Simulation summary

Task: estimate the PBEsol ΔSCF on r2SCAN+rVV10 geometries result for a surface Hf atom (bonded to 6 O, and to N of the adsorbate; 1.9 Å below the adsorbate-free surface's top heavy atom) beside intact adsorbed Hf(NMe2)4 on (-111) face of monoclinic-phase HfO2 hydroxylated to 2.3 terminal and 2.3 bridging OH nm⁻² with 2.3 coadsorbed H2O nm⁻² (coverage 0.76 × 10¹⁴ cm⁻²) (remark: its lab check passed, but had no case like this; at best metastable, as a reacted form is lower; a bond of the surface opens; less sure for a transition metal in a compound).
Answer: Hf 4f7/2 chemical shift referenced to the substrate's own Hf 4f7/2 line 0.04 eV